DFT results

We ran TASK on Ge4Ni7Ru in P-3m1, #164 and found that its density of electronic states g(E) within roughly 0.4 eV on either side of the Fermi level is 0.540 states/eV per atom.
We ran r²SCAN on Nb2VW in P4/mmm and found that its density of electronic states g(E) within roughly 0.2 eV on either side of the Fermi level is 1.224 states/eV per atom, its average Fermi velocity is 4.762 10⁵ m/s, its Hill shear modulus is 25.85 GPa, its VRH Young's modulus is 74.43 GPa, its C11 is 298.6 GPa and its C12 is 156.5 GPa.
When AlAsB5N5 in P-6m2, #187 is calculated with r²SCAN+rVV10, the formation enthalpy is 1.3 eV per atom.
We ran r²SCAN+D3(BJ) on Au2GeSe3 in Cmc21 and found that its V/N is 26 A^3/atom.
When Hg5Sn3 in P4/mmm, #123 is calculated with PET-OMat-S (machine-learned potential), the formation enthalpy is 0.1 eV per atom.
When Fe7Pb in I4/mmm, #139 is calculated with PBEsol, the C13 is 156.9 GPa, the C33 is 210.3 GPa, the C44 is 110.7 GPa, the largest atomic spin magnetic moment is 2.525 μ_B, the ν_VRH is 0.324 and the polycrystalline longitudinal elastic wave velocity vl is 5.159 km s⁻¹.
We ran r²SCAN on ordered Ga0.125Al0.875As in Pmm2, #25 and found that its formation enthalpy is -0.6 eV per atom.
When As4Se7Sn in P-3m1, #164 is calculated with r²SCAN0, the computed E_gap is 1.1 eV.